Formula, System, Functional, Remark, "Intrinsic activation energy of the surface step, from the adsorbed reactant [eV]", "Transition-state energy relative to that on the clean surface, both referenced to the gas phase [eV]"
reaction Ru(CH2CHCH2)2(cod)* → Ru(CH2CHCH2)(CH2CHCH)(cod)* + H* on Ru(0001) precovered with 7.5 O per nm², "1.59 nm² cell, cod: 1,5-cyclooctadiene", r2SCAN+rVV10//rev-vdW-DF2, the same calculation in rev-vdW-DF2 missed its lab check on clean surfaces' barriers, 0.76, 0.52